Calculated properties

When a Zn atom (bonded to 4 O; 3.39 Å from the defect) (the higher in coupling of 2 such) at an O vacancy holding one H (charge -1; as H on metal; the missing O was bonded to 1 Ga and 2 Zn; nearest metals Ga at 1.8 Å, Zn at 1.9 Å, Zn at 2.5 Å, Ga at 2.9 Å and Zn at 3.4 Å) in In-Ga-Zn oxide (amorphous, 1:3:6 metal atomic ratio) is calculated with HSE06 on r²SCAN geometries (remark: such values missed their lab check; a learned potential made the glass; it may ionize in a larger cell; metals trap two of the electrons, and in HSE06 such forms are almost never as stable as charge +1), the nuclear quadrupole coupling constant C_Q of ⁶⁷Zn is 20.3 MHz.
When Sr replacing Bi in BiSbTe3 (P2/m) (an ordered alloy, in the growth that favours it most, with chemical potentials relative to the elements of -4.04 eV for Sr and -0.67 eV for Bi) is calculated with r²SCAN+rVV10 with HSE06 band edges (remark: an unsure finite-size correction; not checked against measurements), the E_f(q = -1, EF = E_VBM) is 0.72 eV and the ΔHf (EF = E_VBM + Eg/2) is 0.42 eV.